ZrCuSi2 in P4/nmm; PBEsol (remark: doubtful); density of states within about 0.4 eV of the Fermi level: 0.351 states/eV per atom
zirconium cobalt hydride (100) in Cmcm, 7.1 Å thick layer; PBE; distance between the film's outermost nuclei: 5.794 Å; shortest distance between two atoms: 1.604 Å
hexagonal ReB2 in P63/mmc, (10-10) surface, 7.6 Å film; r2SCAN+D3(BJ)-ATM; density of states within about 0.2 eV of the Fermi level: 0.286 states/eV per atom
Cs4SnS4 in P-43m; PBE+D3(BJ) (remark: doubtful: it includes the strain energy of another functional's geometry); formation energy: -1.10 eV per atom
Hf2SSe3 in Pm, two-dimensional crystal, 1L; r2SCAN+D3(BJ); mean electron effective mass: 0.38 electron masses
Zr2N (001) in P42/mnm, 8.2 Å thick layer; PBEsol; mean distance to the nearest neighbour: 2.158 Å; distance between the film's outermost nuclei: 6.328 Å; shortest distance between two atoms: 2.070 Å
MgSiO3 in C2/m; SevenNet-0 (machine-learned potential); lowest optical phonon at the zone centre (negative if imaginary): 135.9 cm⁻¹
InGaSe2 in P63mc, two-dimensional crystal, 1L; r2SCAN+D3(BJ) (remark: doubtful); electron affinity: 4.33 eV
silicon (110), H-capped slab of thickness 9.7 Å; PBE; ionization potential: 4.73 eV
Mg2CdO3 (010) in Immm, 4.5 Å thick layer; PBE0@PBE; calculated smallest direct gap: 3.849 eV
ScLa2FeO6 in R-3; HSE06 (remark: not the ground state); net magnetic moment: 0.30 μB per atom
V2TaNbO8 in Immm; PET-OMat-S (machine-learned potential); highest zone-centre vibration of the computed cell: 764.1 cm⁻¹; energy of mixing from VNbO4 and VTaO4 in the Cmmm structure: -0.153 meV/atom
Ni2InBi in Pmn21; PW91; calculated band gap: 0.00 eV
SnPb3Se4 in Pm-3m; PBEsol; calculated band gap: 0.00 eV
Cs2LaYZn2Te6 in C2/m; PBE; mean distance from La to its 6 nearest neighbours: 3.224 Å; mean distance from Y to its 6 nearest neighbours: 3.108 Å
CsCl-type ruthenium aluminide, neutral antisite Al on the Ru sublattice, 32-atom supercell; PBEsol; density of states within about 0.4 eV of the Fermi level: 0.635 states/eV per atom